Computed values

a free-standing (110) film of 2 cation layers cut from tetragonal (P42/nmc) Hf0.5Zr0.5O2 (indexed on a 3.6 × 3.6 × 5.2 Å cell, Hf and Zr in alternate planes, in-plane lattice relaxed, with areas as cut, bare, held to its symmetry) was studied in r²SCAN+rVV10 (remark: not checked against measurements), where its bulk energy of the parent phase with respect to monoclinic P21/c bulk equals 94.9 meV per cation.